Simulation summary

[PBEsol on HSE06 geometries] wurtzite GaN in P63mc, Tc on Ga's site, charge +2, spin 1, about C3v symmetry, nucleus: Tc with 4 N at 1.90 to 1.92 Å, part of the defect and with the most spin: Voronoi atomic spin population ρ = 1.288 electrons
[PBEsol on HSE06 geometries] monoclinic HfO2, tungsten replacing hafnium neighboring a hafnium vacancy defect, charge -3, spin 1/2, about C1 symmetry, nucleus: Hf with 7 O at 2.06 to 2.25 Å, 3.48 Å from the atom with the most spin: Voronoi atomic spin population ρ = 0.006 electrons
[HSE06] 2H-AlN, yttrium replacing aluminum neighboring hydrogen in an interstitial position, charge 0, spin 1/2, about Cs symmetry, nucleus: Y with 1 H at 2.15 Å and 5 N at 2.16 to 2.90 Å, part of the defect, 2.15 Å from the atom with the most spin (remark: this charge is never the stable one): Voronoi atomic spin population ρ = 0.019 electrons, atomic s spin population ρs (PAW sphere) = -0.002 electrons, PAW-sphere p spin population of the atom = 0.028 electrons, d-projected spin magnetization within the atom's PAW sphere = 0.021 electrons, f component of the site's PAW-sphere spin magnetisation = 0.014 electrons
[PBEsol on HSE06 geometries] Si-I, substitutional zinc dopant neighboring cobalt in an interstitial position, charge 0, spin 1/2, about Cs symmetry, nucleus: Si with 4 Si at 2.36 to 2.39 Å and 1 Co at 2.84 Å, 2.84 Å from the atom with the most spin (remark: the ground state is unsure; may be spin-contaminated): Voronoi atomic spin population ρ = 0.002 electrons